First-principles data

When Au (Fm-3m) is measured, the mean surface energy is 1.4 J/m² (solid-vapor). We ran EAM (force field) on the (0001) surface of hcp Au (P63/mmc) (9.6 Å film) and found that its surface energy σ is 1.19 J/m2.
Experiment gives MoSi2 (I4/mmm) a work function of 4.73 eV. When hexagonal molybdenum disilicide (0001) (8.8 Å film) is calculated with HSE, the WF is 4.29 eV.
When a two-dimensional structure of gamma-indium monoselenide (1 layer) is calculated with SevenNet-0+D3(BJ) (machine-learned potential), the cleaving energy is 0.28 J/m2.
When trigonal magnesium germanium nitride (11-20) (P3m1) (8.0 Å film) is calculated with PBEsol+D3, the electron affinity χ is 4.02 eV.